1. In3PSb2 (space group Imm2): PET-OMat-S (machine-learned potential) frequency of the lowest Γ-point optical mode (negative values denote imaginary frequencies) 42.48 cm^-1, lattice thermal conductivity at 300 K, averaged over x, y and z 8.730 W/m·K, Tr(κ_L)/3 at 300 K with zero isotopic mass variance 8.763 W/m·K
2. HgMg3S3Se (space group R3m, No. 160): B3LYP frequency of the lowest Γ-point optical mode (negative values denote imaginary frequencies) 32.48 cm^-1
3. Zr3Pb (space group Cmcm, No. 63): SevenNet-0 (machine-learned potential) (remark: doubtful) frequency of the lowest Γ-point optical mode (negative values denote imaginary frequencies) 57.31 cm^-1
4. YCuMnGe2 (space group I-4m2, No. 119): DFT-r2SCAN frequency of the lowest Γ-point optical mode (negative values denote imaginary frequencies) 93.49 cm^-1